Calculated properties

At the r2SCAN+rVV10 level, a surface Hf atom (bonded to 6 O, and to O of the adsorbate; 1.6 Å below the adsorbate-free surface's top heavy atom; one of 2 alike) beside the adsorbed product of the step O-H* + Si(OEt)4 → O-Si(OEt)3* + EtOH on hydroxylated monoclinic HfO₂(1̄11) surface (2.3 terminal OH/nm², 2.3 bridging OH/nm²) (adsorbate coverage of 0.76 per nm²) (remark: the product may have lower forms) shows a shortest Hf–O bond length of 2.03 Å, a Hf-O bond length (max) of 2.21 Å and a length of the Hf-O bond to the adsorbed species of 2.20 Å.